DFT (r2SCAN) run on rhombohedral ordered Si0.5Ge0.25Sn0.25 [R3m, rhombohedral] finished: formation energy from the elements = 0.1 eV atom⁻¹
MACE-MPA-0 (machine-learned potential) run on LaFeGa2O6 [I-42m] finished: average volume per atom = 11 Å³ per atom
PET-OMAD-S+D3(BJ) (machine-learned potential) run on trigonal ordered GaTe0.25Se0.75 [P3m1, trigonal], +0.75% uniaxial strain along [1-100] finished: ΔE vs. the undeformed cell = 0.322 meV atom⁻¹, uniaxial normal stress (compression negative) = 0.572 GPa
DFT (r2SCAN) run on tetragonal GeSb2Se4 [I-4m2, tetragonal] (remark: doubtful: it includes the strain energy of another functional's geometry) finished: formation energy from the elements = -0.1 eV atom⁻¹
CHGNet 0.3.0 (machine-learned potential) run on Pt2Si [I4/mmm], +2.4% uniaxial strain along [100] (remark: doubtful) finished: ΔE vs. the undeformed cell = 2.409 meV atom⁻¹, uniaxial normal stress (compression negative) = 1.733 GPa
rev-vdW-DF2 run on WMoSb2I2 [P-6m2] finished: density of states within about 0.2 eV of the Fermi energy = 1.051 states/eV per atom
LAK run on monoclinic sodium bisulfate [P2_1/c, monoclinic] (remark: doubtful) finished: direction-averaged hole mass m_h (harmonic mean) = 7.957 m0
DFT-PBEsol run on tetragonal ordered PbS0.5Te0.5 [P4/mmm, tetragonal] finished: lattice parameter a = 4.389 Å, lattice parameter c = 6.210 Å, ρ = 7.969 g cm⁻³, mean distance to the closest neighbouring atom = 3.103 Å
DFT-PBE run on cubic sodium hexafluoroarsenate [Fm-3m, cubic], on the lattice of NaSbF6 finished: bulk modulus = 10 GPa
DFT-PBEsol run on rhombohedral ordered Hf0.5Ti0.5Ge [R-3m, rhombohedral] finished: density of states within about 0.2 eV of the Fermi energy = 0.289 states/eV per atom, average Fermi velocity = 3.908 10⁵ m/s
DFT-PBEsol run on monoclinic In5AlP6 [Cm, monoclinic], +3% uniaxial strain along [001] finished: direction-averaged hole mass m_h (harmonic mean) = 0.153 m0, ΔE vs. the undeformed cell = 4.231 meV atom⁻¹, uniaxial normal stress (compression negative) = 1.927 GPa
PBE+D3(BJ) run on rhombohedral RbBiS2 [R-3m, rhombohedral] finished: direction-averaged hole mass m_h (harmonic mean) = 0.954 m0